DFT results

r2SCAN gives Os4NiTaSc2B2 [P4/mbm, #127] (plane: (0 0 1), along: 1 0 0) a theoretical shear strength of the (001) planes in the a direction of 27.8 GPa and a γ at τ_max of 28 %.